Computed values

crystal, space group, case, theory, result, expt.
Au₅Ag₃Zr₄, #107, -, MACE-MPA-0 (machine-learned potential), C44 50.75 GPa; Poisson's ratio ν_H in the Hill approximation 0.385; polycrystalline longitudinal elastic wave velocity v_l 3.485 km s⁻¹; transverse acoustic velocity v_T in polycrystalline form 1.505 km s⁻¹; θ_D from the mean sound velocity 188.6 K, -
Na2UF6, P321, -, SevenNet-0 (machine-learned potential), C44 21.98 GPa; Poisson's ratio ν_H in the Hill approximation 0.283; polycrystalline longitudinal elastic wave velocity v_l 3.608 km s⁻¹; transverse acoustic velocity v_T in polycrystalline form 1.984 km s⁻¹; θ_D from the mean sound velocity 278.1 K, -
Tl₂SrAs₂, #166, -, SevenNet-l3i5 (machine-learned potential), C44 6.12 GPa; Poisson's ratio ν_H in the Hill approximation 0.325; polycrystalline longitudinal elastic wave velocity v_l 2.490 km s⁻¹; transverse acoustic velocity v_T in polycrystalline form 1.268 km s⁻¹; θ_D from the mean sound velocity 132.6 K, -
NiAg₃, #123, -, EAM (force field), C44 52.72 GPa; Poisson's ratio ν_H in the Hill approximation 0.353; polycrystalline longitudinal elastic wave velocity v_l 3.988 km s⁻¹; transverse acoustic velocity v_T in polycrystalline form 1.900 km s⁻¹; θ_D from the mean sound velocity 253.1 K, -
ZnSnPb₂Te₄, #123, -, PET-MAD-S 1.6 (machine-learned potential), C44 11.11 GPa; Poisson's ratio ν_H in the Hill approximation 0.278; polycrystalline longitudinal elastic wave velocity v_l 3.074 km s⁻¹; transverse acoustic velocity v_T in polycrystalline form 1.704 km s⁻¹; θ_D from the mean sound velocity 178.2 K, -
Sb₆TeO₁₂, #148, -, SevenNet-l3i5 (machine-learned potential), C44 11.20 GPa; Poisson's ratio ν_H in the Hill approximation 0.278; polycrystalline longitudinal elastic wave velocity v_l 2.167 km s⁻¹; transverse acoustic velocity v_T in polycrystalline form 1.201 km s⁻¹; θ_D from the mean sound velocity 153.6 K, -
AuCuCs₂I₆, #139, -, PET-OMAD-S (machine-learned potential), C44 3.52 GPa; Poisson's ratio ν_H in the Hill approximation 0.280; polycrystalline longitudinal elastic wave velocity v_l 1.938 km s⁻¹; transverse acoustic velocity v_T in polycrystalline form 1.071 km s⁻¹; θ_D from the mean sound velocity 105.3 K, -
AlPd₃, #221, -, BEEF-vdW, C44 77.67 GPa; Poisson's ratio ν_H in the Hill approximation 0.352; polycrystalline longitudinal elastic wave velocity v_l 4.776 km s⁻¹; transverse acoustic velocity v_T in polycrystalline form 2.281 km s⁻¹; θ_D from the mean sound velocity 308.4 K, -
Ga₄NiCo₂Y, #166, -, MACE-MPA-0 (machine-learned potential), C44 53.18 GPa; Poisson's ratio ν_H in the Hill approximation 0.283; polycrystalline longitudinal elastic wave velocity v_l 4.857 km s⁻¹; transverse acoustic velocity v_T in polycrystalline form 2.672 km s⁻¹; θ_D from the mean sound velocity 357.7 K, -
GaZr₅Ge₂, #140, -, PET-OMat-S (machine-learned potential), C44 20.45 GPa; Poisson's ratio ν_H in the Hill approximation 0.322; polycrystalline longitudinal elastic wave velocity v_l 4.969 km s⁻¹; transverse acoustic velocity v_T in polycrystalline form 2.545 km s⁻¹; θ_D from the mean sound velocity 313.6 K, -
Cd₄N₃, #139, -, SevenNet-l3i5 (machine-learned potential), C44 21.68 GPa; Poisson's ratio ν_H in the Hill approximation 0.386, -
Pd₆SiSb, #123, -, MACE-MPA-0 (machine-learned potential), C44 56.00 GPa; Poisson's ratio ν_H in the Hill approximation 0.367; polycrystalline longitudinal elastic wave velocity v_l 4.570 km s⁻¹; transverse acoustic velocity v_T in polycrystalline form 2.097 km s⁻¹; θ_D from the mean sound velocity 281.0 K, -
OsLaSbO₆, #149, -, optPBE-vdW, C44 55.47 GPa; maximum site-projected spin moment 1.549 μB; Poisson's ratio ν_H in the Hill approximation 0.326; polycrystalline longitudinal elastic wave velocity v_l 5.257 km s⁻¹; transverse acoustic velocity v_T in polycrystalline form 2.669 km s⁻¹; θ_D from the mean sound velocity 365.4 K, -
UFe6Ge6, P6/mmm, -, SevenNet-l3i5 (machine-learned potential), C44 31.73 GPa; Poisson's ratio ν_H in the Hill approximation 0.365; polycrystalline longitudinal elastic wave velocity v_l 4.766 km s⁻¹; transverse acoustic velocity v_T in polycrystalline form 2.194 km s⁻¹; θ_D from the mean sound velocity 303.9 K, -
ZrLuSbO₆, #149, at the lattice parameters of LaZrSbO₆, SevenNet-l3i5 (machine-learned potential), C44 35.00 GPa; Poisson's ratio ν_H in the Hill approximation 0.270; polycrystalline longitudinal elastic wave velocity v_l 4.973 km s⁻¹; transverse acoustic velocity v_T in polycrystalline form 2.793 km s⁻¹; θ_D from the mean sound velocity 376.0 K, -
MnLa₂CdO₆, #148, -, GGA-PBEsol, C44 24.42 GPa; maximum site-projected spin moment 2.508 μB; Poisson's ratio ν_H in the Hill approximation 0.389; polycrystalline longitudinal elastic wave velocity v_l 5.212 km s⁻¹; transverse acoustic velocity v_T in polycrystalline form 2.226 km s⁻¹; θ_D from the mean sound velocity 321.2 K, -
MoW₆Ta, #123, -, EAM (force field), C44 142.9 GPa; Poisson's ratio ν_H in the Hill approximation 0.290; polycrystalline longitudinal elastic wave velocity v_l 5.150 km s⁻¹; transverse acoustic velocity v_T in polycrystalline form 2.799 km s⁻¹; θ_D from the mean sound velocity 368.3 K, -
TiCu₃Nb₂, #194, -, MACE-MPA-0 (machine-learned potential), C44 42.38 GPa; Poisson's ratio ν_H in the Hill approximation 0.353; polycrystalline longitudinal elastic wave velocity v_l 5.072 km s⁻¹; transverse acoustic velocity v_T in polycrystalline form 2.419 km s⁻¹; θ_D from the mean sound velocity 330.1 K, -
MgHg₂SeTe₂, #156, -, GGA-PBEsol, C44 11.34 GPa; Poisson's ratio ν_H in the Hill approximation 0.358; polycrystalline longitudinal elastic wave velocity v_l 2.999 km s⁻¹; transverse acoustic velocity v_T in polycrystalline form 1.412 km s⁻¹; θ_D from the mean sound velocity 149.1 K, -
ordered ZnS₀.₈Te₀.₂, #82, -, SevenNet-0 (machine-learned potential), C44 29.98 GPa; Poisson's ratio ν_H in the Hill approximation 0.340; polycrystalline longitudinal elastic wave velocity v_l 4.520 km s⁻¹; transverse acoustic velocity v_T in polycrystalline form 2.228 km s⁻¹; θ_D from the mean sound velocity 266.2 K, -
BiInRbH, #156, at the lattice parameters of CsInBiH, rev-vdW-DF2, C44 9.07 GPa; Poisson's ratio ν_H in the Hill approximation 0.227; polycrystalline longitudinal elastic wave velocity v_l 2.306 km s⁻¹; transverse acoustic velocity v_T in polycrystalline form 1.370 km s⁻¹; θ_D from the mean sound velocity 140.6 K, -
Zn₆MgS₆Se, #160, -, PET-OMat-S+D3(BJ) (machine-learned potential), C44 24.05 GPa; Poisson's ratio ν_H in the Hill approximation 0.319; polycrystalline longitudinal elastic wave velocity v_l 5.236 km s⁻¹; transverse acoustic velocity v_T in polycrystalline form 2.700 km s⁻¹; θ_D from the mean sound velocity 330.0 K, -
UO₂H₂, #166, -, SevenNet-l3i5+D3(BJ) (machine-learned potential), C44 8.48 GPa; Poisson's ratio ν_H in the Hill approximation 0.288; polycrystalline longitudinal elastic wave velocity v_l 3.192 km s⁻¹; transverse acoustic velocity v_T in polycrystalline form 1.742 km s⁻¹; θ_D from the mean sound velocity 229.8 K, -
CuZr₆P₂, #189, -, PET-MAD-S 1.6 (machine-learned potential), C44 78.16 GPa; Poisson's ratio ν_H in the Hill approximation 0.281; polycrystalline longitudinal elastic wave velocity v_l 5.676 km s⁻¹; transverse acoustic velocity v_T in polycrystalline form 3.134 km s⁻¹; θ_D from the mean sound velocity 390.2 K, -
Fe₂LaBaO₅, #123, -, SevenNet-0 (machine-learned potential), C44 31.09 GPa; Poisson's ratio ν_H in the Hill approximation 0.340; polycrystalline longitudinal elastic wave velocity v_l 5.177 km s⁻¹; transverse acoustic velocity v_T in polycrystalline form 2.546 km s⁻¹; θ_D from the mean sound velocity 351.5 K, -
AgSbSe2, R-3m, -, PET-OMat-S (machine-learned potential), C44 19.50 GPa; Poisson's ratio ν_H in the Hill approximation 0.351; polycrystalline longitudinal elastic wave velocity v_l 3.512 km s⁻¹; transverse acoustic velocity v_T in polycrystalline form 1.684 km s⁻¹; θ_D from the mean sound velocity 195.0 K, AgSbSe2 (Fm-3m): Debye temperature 175 K
LaCoGeN, P4/nmm, -, MACE-MPA-0 (machine-learned potential), C44 62.50 GPa; Poisson's ratio ν_H in the Hill approximation 0.306; polycrystalline longitudinal elastic wave velocity v_l 4.997 km s⁻¹; transverse acoustic velocity v_T in polycrystalline form 2.644 km s⁻¹; θ_D from the mean sound velocity 349.6 K, -
InWO₄, #164, -, PET-OMat-S (machine-learned potential), C44 8.52 GPa; Poisson's ratio ν_H in the Hill approximation 0.303; polycrystalline longitudinal elastic wave velocity v_l 3.047 km s⁻¹; transverse acoustic velocity v_T in polycrystalline form 1.619 km s⁻¹; θ_D from the mean sound velocity 200.5 K, -
GdPtAl4Ge2, R-3m, -, SevenNet-l3i5 (machine-learned potential), C44 29.69 GPa; Poisson's ratio ν_H in the Hill approximation 0.370; polycrystalline longitudinal elastic wave velocity v_l 4.470 km s⁻¹; transverse acoustic velocity v_T in polycrystalline form 2.028 km s⁻¹; θ_D from the mean sound velocity 251.1 K, -
In₄IrLu₅, #123, -, PET-OMat-S (machine-learned potential), C44 47.78 GPa; Poisson's ratio ν_H in the Hill approximation 0.302; polycrystalline longitudinal elastic wave velocity v_l 3.180 km s⁻¹; transverse acoustic velocity v_T in polycrystalline form 1.693 km s⁻¹; θ_D from the mean sound velocity 195.6 K, -
AlNiCu, #156, -, EAM (force field), C44 29.78 GPa; Poisson's ratio ν_H in the Hill approximation 0.322; polycrystalline longitudinal elastic wave velocity v_l 4.212 km s⁻¹; transverse acoustic velocity v_T in polycrystalline form 2.156 km s⁻¹; θ_D from the mean sound velocity 305.5 K, -
Au₂Ge, #225, -, GGA-PBEsol, C44 17.00 GPa; Poisson's ratio ν_H in the Hill approximation 0.441; polycrystalline longitudinal elastic wave velocity v_l 3.121 km s⁻¹; transverse acoustic velocity v_T in polycrystalline form 1.012 km s⁻¹; θ_D from the mean sound velocity 128.4 K, -